Calculated properties

According to r²SCAN+rVV10, Fe₂Pt₂Ni₅ in C2/m, no. 12 has a magnetic moment of 1.17 μB per atom.

According to r²SCAN, the CrMnRuSb (110) surface in F4̄3m, no. 216 (thickness t = 6.5 Å) has a magnetic moment of 2.00 μB per atom.

According to vdW-DF2, CoPt₈ in I4/mmm, no. 139 has a magnetic moment of 0.40 μB per atom.

At the TM level, CoSbO₄ in C2/c, no. 15 shows a magnetic moment of 0.33 μB per atom.

According to HSE12s, the (100) surface of CaCo2B2N in I4/mmm (3.4 Å film) has a magnetic moment of 0.63 μB per atom.

At the GGA-PBEsol level, AgCo₂NiF₈ in Cmmm, no. 65 (remark: not the ground state) shows a magnetic moment of 0.75 μB per atom.

According to LDA, the MnFe₄ (001) surface in I4/mmm, no. 139 (thickness t = 7.0 Å) has a magnetic moment of 2.13 μB per atom.

At the HSE level, the (100) surface of TbOCl in P4/nmm (5.8 Å film) shows a magnetic moment of 2.00 μB per atom.

At the GGA-PBEsol level, Co₂Ag₃Al₃ in Cm, no. 8 shows a magnetic moment of 0.10 μB per atom.

At the HSE level, the LaFeO₃ (112̄0) surface in R3̄c, no. 167 (thickness t = 5.4 Å) shows a magnetic moment of 1.00 μB per atom.

According to HSE12s, the CaMnFeGe₂ (100) surface in I4̄m2, no. 119 (thickness t = 3.9 Å) has a magnetic moment of 1.24 μB per atom.

At the GGA-PBEsol level, the PdNi₂ (100) surface in Immm, no. 71 (thickness t = 3.9 Å) shows a magnetic moment of 0.63 μB per atom.

According to HSE, the Sc₄FeRh₃ (100) surface in I4/mmm, no. 139 (thickness t = 8.9 Å) has a magnetic moment of 0.16 μB per atom.

At the r²SCAN level, MnSe₂O₅ in C2/c, no. 15 shows a magnetic moment of 0.62 μB per atom.

At the LDA level, the Mn₂GeSe₄ (101) surface in I4̄2m, no. 121 (thickness t = 10.1 Å) (remark: not the ground state) shows a magnetic moment of 1.41 μB per atom.

According to HISS, the Fe₃Co₂Ni (110) surface in P4mm, no. 99 (thickness t = 5.2 Å) has a magnetic moment of 2.41 μB per atom.

According to GGA-PBEsol, the (110) surface of Cs2RuCl6 in Fm-3m (3.6 Å film) has a magnetic moment of 0.22 μB per atom.

At the r²SCAN level, the RuRh₂Co (112̄0) surface in R3̄m, no. 166 (thickness t = 6.6 Å) shows a magnetic moment of 0.76 μB per atom.

At the LDA level, PVS₄ in C2/m, no. 12 shows a magnetic moment of 0.00 μB per atom.

According to r²SCAN, Fe₅Al₄Si in P4/mmm, no. 123 has a magnetic moment of 0.27 μB per atom.

At the WC level, NaLiMn₂Cl₆ in R3, no. 146 shows a magnetic moment of 1.00 μB per atom.

According to HSE06+D3(BJ), an atomically thin sheet of PdCuBr₆ in C2/m, no. 12 (1 ML) has a magnetic moment of 0.12 μB per atom.

At the HSEsol level, the SrI2-type EuI₂ (001) surface (thickness t = 8.1 Å) shows a magnetic moment of 2.33 μB per atom.

At the r²SCAN level, the Rb₂MnHgCl₆ (101̄0) surface in R3̄, no. 148 (thickness t = 8.4 Å) (remark: not the ground state) shows a magnetic moment of 0.50 μB per atom.